First-principles data

PET-OMat-S (machine-learned potential) gives Cu<sub>2</sub>ZnI<sub>4</sub> (P-42m) an average volume per atom of 32 Å3/atom.

rVV10 predicts that LiScNiGe (F-43m) has an average volume per atom of 14 Å3/atom.